low-density non-crystalline InGaZnO4 (mass density 4.75 g/cm³), In atom (bonded to 6 O; 2.97 Å from the defect) at interstitial H (charge +1; as a hydroxyl; nearest metals Zn at 2.4 Å, Ga at 2.5 Å, Ga at 2.6 Å, In at 2.8 Å and In at 3.0 Å) by r2SCAN (remark: not checked against measurements; a learned potential made the glass; includes a lasting rearrangement of the glass; without the cell's charged background, about 0.2 eV higher per unit of positive charge; with the core hole its sign may differ) → initial-state In 1s binding-energy shift (relative to its element's mean in the defect-free film) 0.26 eV, initial-state In 1s binding-energy shift (relative to the same atom without the defect) 0.65 eV